DFT results

Task: estimate the r²SCAN+rVV10 result for C₁₃H₈Br₂ClNO (space group #2).
Answer: me* at 10° from a 4.7 m_e, effective electron mass at 11° to the b* axis 15 m_e and electron effective mass at 3° from the normal to the ab plane 42 m_e